Na2Te2AsPO10 [No. 1] by HSE -> calculated energy band gap 4.94 eV